First-principles data

r²SCAN+rVV10 run on BaCaNi in P2₁/m, #11 finished: computed electronic band gap = 0.0 eV
DFT-PBEsol run on BeInAlSeS₃ in P1, #1 finished: volume per atom = 21 Å^3/atom
DFT-PBEsol run on LiGaTe₂ in P3m1, #156 finished: volume per atom = 26 Å^3/atom
MACE-MPA-0+D3(BJ) (machine-learned potential) run on Zn6SeTe5 in R3 finished: bulk modulus B = 52 GPa
MACE-MPA-0 (machine-learned potential) run on Ba₂BiNbO₆ in C2/m, #12 finished: volume per atom = 16 Å^3/atom
PBEsol+U+SOC run on ordered Cd₀.₂₅Hg₀.₇₅S₀.₂₅Te₀.₇₅ in R3m, #160 finished: volume per atom = 32 Å^3/atom
DFT (r2SCAN) run on MgRh₂In in Fm3̄m, #225 finished: density of states N(E) averaged over approximately EF ± 0.2 eV = 0.318 states/eV per atom
DFT-PBEsol run on BeAl₂Te₄ in I4̄, #82 finished: E_f = -0.4 eV per atom
DFT-PBEsol run on ScPd5P in P4/mmm finished: stiffness matrix element C33 = 288.6 GPa, stiffness matrix element C44 = 60.24 GPa, Hill-averaged Poisson ratio = 0.336, polycrystalline longitudinal elastic wave velocity vl = 5.315 km/s, isotropic aggregate VS = 2.643 km/s, Debye temperature ΘD from the average sound velocity = 358.0 K
vdW-DF-C09 run on NaAlPo₂ in I4/mcm, #140 finished: computed electronic band gap = 0.8 eV
hybrid DFT (HSE06) run on Zr6WPt in I4/mmm, at 1.5 GPa (remark: without LO-TO splitting) finished: top zone-centre optical mode = 213 cm^-1
PET-OMat-S (machine-learned potential) run on BaAuMg2Si in I4mm (remark: without LO-TO splitting) finished: top zone-centre optical mode = 251 cm^-1